r2SCAN ΔSCF on r2SCAN+rVV10 geometries predicts that a surface Ru atom (bonded to 9 Ru, and to Cl of the adsorbate; 1.2 Å below the adsorbate-free surface's top heavy atom; one of 4 alike) beside reacted Si2Cl6 (split into Cl4Si2 (on O and Ru) and 2 × Cl (on Ru)) on O-precovered Ru(0001) (0.25 ML, hcp sites, 2×2) (adsorption density 0.99 nm⁻²) (remark: its lab check passed, but had no case like this; other products may be lower) has a Ru 3d5/2 core-level binding energy relative to EF (calibrated against one experimental peak) of 279.65 eV, a Ru 3d5/2 relative binding energy (substrate line set to zero) of -0.35 eV, an initial-state component of the Ru 3d5/2 binding energy shift with respect to the substrate line of -0.30 eV and a final-state relaxation term in BE(Ru 3d5/2) − BE(substrate Ru 3d5/2) of -0.05 eV.